First-principles data

- monoclinic ZrO2 in P21/c, Ru on Zr's site, charge +2, spin 1, about C1 symmetry: DD-PBE0 on HSE06 geometries (remark: the ground state is unsure) spin population summed over all O atoms 0.64 electrons, spin population summed over all Ru atoms 1.35 electrons, spin population summed over all Zr atoms 0.01 electrons